4H-silicon carbide, Te replacing C (Te_C), 4H, C(k) site, q = +2
functional: r2SCAN
shortest Te–Si distance around Te (×3): 2.34 Å
k_stretch(Te–Si) for the 3 nearest Si atoms: 14.8 eV/Å²
distance between Te and its 4th closest Si neighbour: 2.38 Å
bond-stretching force constant k between Te and its 4th closest Si atom: 11.9 eV/Å²

diamond cubic silicon in Fd3̄m, substitutional Te (Te_Si), charge state +1, 1 unpaired electron
functional: PBEsol
remark: from a small supercell, whose images affect the defect strongly
shortest Te–Si distance around Te (×3): 2.64 Å
distance between Te and its 4th closest Si neighbour: 2.65 Å